KLiSi2O5 (Cm) was studied in DFT-HSE06, where its computed energy band gap equals 5.92 eV. Within r²SCAN+U, MnWO3F3 (P1) is found to have an enthalpy of formation of -2.47 eV atom⁻¹. Within DFT-PBE, V5MoSi2 (P-4m2) is found to have a V/N of 13.3 Å³ per atom. ScIrSi2 (Pnma) was studied in DFT-PBE, where its V/N equals 15.4 Å³ per atom. TlVS3 (P63mc) was studied in DFT-HSE06, where its computed energy band gap equals 0.22 eV. Within DFT-PBE, EuNi2Sb2 (I4/mmm) is found to have an enthalpy of formation of -0.55 eV atom⁻¹. Ba3Nb6Si4O26 (P-62m) was studied in DFT-r2SCAN, where its enthalpy of formation equals -3.10 eV atom⁻¹. ScV2B4C (P63/mmc) (no spin) was studied in DFT-r2SCAN, where its shear modulus μ equals 221 GPa and its Young modulus equals 512 GPa. Within r²SCAN+U+rVV10, Mn2OCl2 (I4/mmm) is found to have a ρ of 3.53 g/cm^3 and an energy above the convex hull of competing phases of 130 meV atom⁻¹. KSnS3 (P-1) was studied in r²SCAN+rVV10, where its enthalpy of formation equals -0.82 eV atom⁻¹. Within DFT-r2SCAN, NaSbSe2 (C2/c) is found to have a magnetic moment per atom of 0.00 μB/atom. PbFe2(AsO4)2(OH)2 (C2/m) was studied in r²SCAN+U, where its magnetic moment per atom equals 0.00 μB/atom. ScTiFe3Al (P63mc) was studied in DFT-r2SCAN, where its largest atomic magnetic moment equals 2.27 μ_B, its magnetisation μ0M equals 0.52 T and its magnitude of the spin polarisation of the Fermi-level density of states equals 32 %. TiNbSi (P-62m) was studied in DFT-PBE, where its ρ equals 5.85 g/cm^3, its cohesive energy equals 6.29 eV atom⁻¹ and its electronic density of states at the Fermi level N(EF) equals 0.69 per eV per atom. vacancy-ordered double perovskite cesium hexaiodohafnate was studied in r²SCAN+rVV10, from the elastic constants, where its compressional wave speed in the polycrystal equals 2.17 km/s, its polycrystalline transverse sound velocity equals 1.22 km/s and its elastic Debye temperature equals 114 K. ReOs3B2 (P3m1) was studied in DFT-r2SCAN, where its bulk modulus equals 389 GPa.